| crystal | system | functional | remark | result |
|---|---|---|---|---|
| (0001) surface of β-Si<sub>3</sub>N<sub>4</sub> with 6.0 NH<sub>2</sub> nm⁻² and 6.0 NH nm⁻² | etch step (*N)2(*NH)SiF + HF(g) + H2O(g) → (*N)2SiF2···*NH2 + H2O(g) (HF adding across the Si-N back bond (to *NH), with H2O as the proton's relay), 1.50 nm² surface cell | rev-vdW-DF2//r2SCAN+rVV10 | not checked against measurements | co-adsorption energy of both molecules before reaction (negative if bound) -1.29 eV; reaction energy (from the separated reactants to the separated products) 0.18 eV; reaction energy (from the separated reactants to the adsorbed products, before desorption) -0.38 eV; desorption energy of the gaseous product 0.56 eV |
| hydroxylated α-cristobalite SiO<sub>2</sub>(101) surface with a single-silanol density of 4.9 OH/nm² | etch step (*O)3Si(OH) + HF(g) + HF(g) → (*O)3SiF + HF(g) + H2O(g) (HF replacing OH, with a second HF as the proton's relay), 1.63 nm² surface cell | ωB97M-V//r2SCAN+rVV10 | not checked against measurements | co-adsorption energy of both molecules before reaction (negative if bound) -1.20 eV |
| (100) germanium with a 2×1 dimer reconstruction and every dimer atom singly H-terminated | etch step (*Ge)Ge(OH)3 + H2O(g) + NH3(g) → *GeH + Ge(OH)4(g) + NH3(g) (H2O breaking the last Ge-Ge back bond, with NH3 as the proton's relay; once the site has reacted with 2 H2O), 1.28 nm² surface cell | r2SCAN+rVV10 | not checked against measurements | co-adsorption energy of both molecules before reaction (negative if bound) -1.08 eV |